Simulation summary

Q: What does G₀W₀@r²SCAN give for HfN₂Y in R3̄m?
A: The G0W0 quasiparticle lifetime of electrons 2 eV above the Fermi level is 7.2 fs, the inelastic mean free path of electrons at 2 eV from one-shot GW is 6.5 nm, the inelastic mean free path of electrons at 5 eV from one-shot GW is 1.4 nm, the G0W0 hole lifetime at 2 eV is 5.5 fs and the hole λ_inel (2 eV, G₀W₀) is 4.3 nm.

Task: estimate the G₀W₀@r²SCAN result for Ir₂ScSi₂ in I4/mmm.
Answer: G0W0 quasiparticle lifetime of electrons 2 eV above the Fermi level 6.4 fs, inelastic mean free path of electrons at 2 eV from one-shot GW 1.5 nm, inelastic mean free path of electrons at 5 eV from one-shot GW 0.9 nm, G0W0 hole lifetime at 2 eV 12.8 fs and hole λ_inel (2 eV, G₀W₀) 5.0 nm